Simulation summary

At the transition-state theory on r2SCAN+rVV10 level, the reaction MoO2Cl2 → MoO2Cl* + Cl* at a full inhibitor layer of (dimethylamino)trimethylsilane (bound by SiMe3(NMe2) → SiC5H14N* + ½ H2; 2.0 per nm²), less one molecule per cell, on clean (0001) surface of cobalt (A = 1.47 nm², P = 10 Pa) (remark: not checked against measurements; an upper limit; with estimated vibrations) shows a log10 of the net rate per site in s⁻¹ at 250 °C, for this reaction in the absence of competing ones of 4.2, a log10 of the net rate per site in s⁻¹ at 400 °C, for this reaction in the absence of competing ones of 4.2 and a log10 of the net rate per site in s⁻¹ at 550 °C, for this reaction in the absence of competing ones of 4.1.

At the transition-state theory on rev-vdW-DF2//r2SCAN+rVV10 level, the reaction TaCl5 → TaCl4* + Cl* at a full inhibitor layer of (dimethylamino)trimethylsilane (bound by SiMe3(NMe2) → SiC5H14N* + ½ H2; 2.0 per nm²), less one molecule per cell, on clean (110) surface of molybdenum (A = 1.54 nm², P = 10 Pa) (remark: not checked against measurements; the product can fall back, so it assumes a further step that takes 1 s; with estimated vibrations) shows a log10 of the net rate per site in s⁻¹ at 250 °C, for this reaction in the absence of competing ones of 0.4, a log10 of the net rate per site in s⁻¹ at 400 °C, for this reaction in the absence of competing ones of 0.3 and a log10 of the net rate per site in s⁻¹ at 550 °C, for this reaction in the absence of competing ones of 0.2.